Computed values

## Li3PS4 (Pmn21), Br substituting for S (site 2 of 3), 1 in 16
HSE06 hybrid DFT results
lattice parameter a: 7.693 Å
unit-cell edge length b: 6.544 Å
cell length c: 6.404 Å
mean shortest interatomic distance from the doping site: 2.395 Å
per-atom volume change ΔV/V0: 2.435 %